First-principles data

Pt4GeSi3 (space group Pm) | r²SCAN (remark: doubtful: it includes the strain energy of another functional's geometry) | heat of formation: -0.61 eV atom⁻¹
AgSb₂ (space group P2₁/c) | rSCAN (remark: doubtful: it includes the strain energy of another functional's geometry) | heat of formation: 0.07 eV atom⁻¹
CsLaMoO₅ (space group P4/nmm) | r²SCAN (remark: doubtful: it includes the strain energy of another functional's geometry) | heat of formation: -2.80 eV atom⁻¹
Pb₂OSe (space group P4̄m2) | LDA | heat of formation: -0.47 eV atom⁻¹
In₃ClBr₂ (space group P6̄m2) | GGA-PBE | heat of formation: -0.76 eV atom⁻¹
Hg₃S₂Se (space group P3m1) | GGA-PBE | heat of formation: -0.14 eV atom⁻¹
GeCoSi (space group F4̄3m) | GGA-PBEsol | heat of formation: -0.35 eV atom⁻¹
Ba₂TiRuO₆ (space group P4/mmm) | GGA-PBE | heat of formation: -2.42 eV atom⁻¹